{"formula": "GaSb (gallium antimonide)", "case": "at p = 2 GPa", "xc": "r²SCAN", "enthalpy relative to the wurtzite phase [meV/atom]": -10.91}
{"formula": "Ti3NbHf2C6", "sg": "C2/m", "case": "-1.2% biaxial strain parallel to (001)", "xc": "GGA-PBE", "mean density of states in a window of roughly ±0.4 eV centred on EF [states/eV per atom]": 0.210, "ΔE vs. the undeformed cell [meV/atom]": 6.604, "mean in-plane stress (negative in compression) [GPa]": -7.447}
{"formula": "GaAlPAs", "sg": "Pmc2_1", "case": "strained +1.2% in shear between [001] and [010]", "xc": "PBEsol+D3(BJ)", "remark": "doubtful: the k-points may have missed a band edge, or a crossing of bands", "calculated VBM–CBM gap [eV]": 1.04}
{"formula": "In2B2N3As", "sg": "R3m", "case": "at 1 GPa", "xc": "DFT-LDA", "volume per atom [Å³/atom]": 11.8}
{"formula": "NbMoS4", "sg": "P-3m1", "case": "+1.6% biaxial strain in the (0001) plane, other dimensions held", "xc": "optB88-vdW", "remark": "doubtful: the average over energy may be far from the value at the Fermi level itself, and can even change the other way", "mean density of states in a window of roughly ±0.4 eV centred on EF [states/eV per atom]": 0.365}
{"formula": "Ag2CuNi", "sg": "P4/mmm", "case": "at 16 GPa", "xc": "r²SCAN", "mean density of states in a window of roughly ±0.2 eV centred on EF [states/eV per atom]": 0.469}
{"formula": "ZrTi3N4", "sg": "R-3m", "case": "-1.5% biaxial strain in the (0001) plane", "xc": "PET-OMat-S (machine-learned potential)", "ΔE vs. the undeformed cell [meV/atom]": 6.452, "mean in-plane stress (negative in compression) [GPa]": -6.943}
{"formula": "BiMgNa", "sg": "P4/nmm", "xc": "PET-OMAD-S (machine-learned potential)", "remark": "without LO-TO splitting", "highest phonon wavenumber at q = 0 (without LO–TO splitting) [1/cm]": 251}